Cd3In (Pm-3m), under biaxial strain of +1.6% in the (001) plane by PBEsol+D3(BJ) => mean density of states in a window of roughly ±0.2 eV centred on EF 0.363 states/eV per atom, ⟨vF⟩ 13.54 10⁵ m/s
Nb3Si2 (P4/mbm), under biaxial strain of -1.6% in the (100) plane by PBEsol => mean density of states in a window of roughly ±0.2 eV centred on EF 0.683 states/eV per atom, strain energy Es 9.580 meV/atom, mean in-plane stress σ∥ (positive = tensile) -6.060 GPa
UAsTe (P4/nmm) by PBEsol => mean density of states in a window of roughly ±0.2 eV centred on EF 2.562 states/eV per atom, spin polarisation in the vicinity of the Fermi level 87.07 %, maximum spin magnetic moment on a single atom 2.044 μ_B; vs experiment: UAsTe (UGeTe type, I4/mmm): ordered moment 1.6 μB (for U)
Au5CaSi2 (Immm), ε_[010] = -1%, uniaxial by rMS-RPBEl => mean density of states in a window of roughly ±0.2 eV centred on EF 0.309 states/eV per atom
AgPtZn7 (Fmm2) by WC => mean density of states in a window of roughly ±0.2 eV centred on EF 0.239 states/eV per atom
Mo5Nb3 (P4/mmm) by PBEsol => mean density of states in a window of roughly ±0.2 eV centred on EF 0.490 states/eV per atom
B4Ni (R-3m), under biaxial strain of -1.6% in the (0001) plane by PBEsol => mean density of states in a window of roughly ±0.2 eV centred on EF 0.166 states/eV per atom, strain energy Es 5.054 meV/atom, mean in-plane stress σ∥ (positive = tensile) -6.725 GPa
PbAs (P63/mmc) by optPBE-vdW => mean density of states in a window of roughly ±0.2 eV centred on EF 0.533 states/eV per atom, ⟨vF⟩ 5.684 10⁵ m/s, total energy with respect to the C2/m structure 53.84 meV/atom
Ta2GaC (R-3m) by r2SCAN => mean density of states in a window of roughly ±0.2 eV centred on EF 0.441 states/eV per atom, ⟨vF⟩ 5.370 10⁵ m/s
InTa3Bi5 (P6/mmm), -3% biaxial strain in the (10-10) plane by MGGAC => mean density of states in a window of roughly ±0.2 eV centred on EF 0.514 states/eV per atom
Co3IrTaTi (R3m) by r2SCAN => mean density of states in a window of roughly ±0.2 eV centred on EF 0.913 states/eV per atom, spin polarisation in the vicinity of the Fermi level -23.28 %, maximum spin magnetic moment on a single atom 1.611 μ_B
antiperovskite InNSc3, ε_[001] = +0.5%, uniaxial by PBEsol => mean density of states in a window of roughly ±0.2 eV centred on EF 0.465 states/eV per atom, strain energy Es 0.251 meV/atom, uniaxial stress (tension positive) 1.038 GPa
orthorhombic barium vanadium trisulfide by WC => mean density of states in a window of roughly ±0.2 eV centred on EF 0.574 states/eV per atom, spin polarisation in the vicinity of the Fermi level 80.06 %, maximum spin magnetic moment on a single atom 0.593 μ_B
MoPtSe4 (C2/m) by LDA => mean density of states in a window of roughly ±0.2 eV centred on EF 0.546 states/eV per atom
FeMn4Ni4Pt (P4mm), under biaxial strain of +1.6% in the (001) plane by PBEsol => mean density of states in a window of roughly ±0.2 eV centred on EF 0.824 states/eV per atom, spin polarisation in the vicinity of the Fermi level -10.44 %, maximum spin magnetic moment on a single atom 3.454 μ_B, strain energy Es 2.003 meV/atom, mean in-plane stress σ∥ (positive = tensile) 2.324 GPa
CCaFe (P4/nmm) by LDA => mean density of states in a window of roughly ±0.2 eV centred on EF 0.593 states/eV per atom
ZrGa (Cmcm), on the lattice of ZrSi by HISS => mean density of states in a window of roughly ±0.2 eV centred on EF 0.396 states/eV per atom, ⟨vF⟩ 6.023 10⁵ m/s
Al3Ru2 (I4/mmm), 5 GPa by LDA => mean density of states in a window of roughly ±0.2 eV centred on EF 0.260 states/eV per atom
C3Ta2Zr2 (C2/m), 1.5 GPa by PBEsol => mean density of states in a window of roughly ±0.2 eV centred on EF 0.287 states/eV per atom
LiSe2Ti (P-3m1), 4 GPa by SCAN+rVV10 => mean density of states in a window of roughly ±0.2 eV centred on EF 0.559 states/eV per atom, ⟨vF⟩ 3.511 10⁵ m/s
Mn3Pb (P6_3/mmc), 2 GPa by MS2 => mean density of states in a window of roughly ±0.2 eV centred on EF 0.872 states/eV per atom, spin polarisation in the vicinity of the Fermi level -57.92 %, maximum spin magnetic moment on a single atom 3.727 μ_B
ZnZr5 (P4/mmm) by MS-PBEl => mean density of states in a window of roughly ±0.2 eV centred on EF 1.263 states/eV per atom
CGeSi3 (C2/m) by PBEsol => mean density of states in a window of roughly ±0.2 eV centred on EF 0.107 states/eV per atom
Mo2Rh3 (I4/mmm), lattice parameters set to Hf2Rh3 values by r2SCAN => mean density of states in a window of roughly ±0.2 eV centred on EF 1.419 states/eV per atom
IrCoRhAl4 (Amm2), +2% biaxial strain in the (001) plane, other dimensions held by LDA => mean density of states in a window of roughly ±0.2 eV centred on EF 0.467 states/eV per atom
Ga2Ir4MoW (P4/mmm) by LDA => mean density of states in a window of roughly ±0.2 eV centred on EF 0.383 states/eV per atom
Cr3Fe (Cmcm), under biaxial strain of -1.6% in the (001) plane by PBEsol (remark: doubtful: the cells may be in different spin or electronic states, so their differences needn't come from the stated change) => mean density of states in a window of roughly ±0.2 eV centred on EF 1.161 states/eV per atom
AlCu4Ti5 (P4/mmm), lattice parameters set to Ti5Ru4Al values by PBEsol => mean density of states in a window of roughly ±0.2 eV centred on EF 0.984 states/eV per atom, spin polarisation in the vicinity of the Fermi level -7.37 %, Voigt–Reuss–Hill shear modulus 36.35 GPa, VRH Young's modulus 100.2 GPa, elastic constant C11 156.5 GPa, elastic constant C12 122.2 GPa
Mo6NbTaTi (P312), under biaxial strain of +1.5% in the (0001) plane by r2SCAN => mean density of states in a window of roughly ±0.2 eV centred on EF 0.722 states/eV per atom, strain energy Es 5.923 meV/atom, mean in-plane stress σ∥ (positive = tensile) 3.946 GPa
BaCu2Ni (R3m), under biaxial strain of +2% in the (0001) plane, other dimensions fixed by PBEsol => mean density of states in a window of roughly ±0.2 eV centred on EF 0.565 states/eV per atom, ⟨vF⟩ 4.904 10⁵ m/s, strain energy Es 9.142 meV/atom, mean in-plane stress σ∥ (positive = tensile) 3.659 GPa
CuTi7 (I4/mmm) by r2SCAN => mean density of states in a window of roughly ±0.2 eV centred on EF 1.298 states/eV per atom
AlCuGaPt (F-43m) by mBEEF => mean density of states in a window of roughly ±0.2 eV centred on EF 0.209 states/eV per atom, ⟨vF⟩ 11.89 10⁵ m/s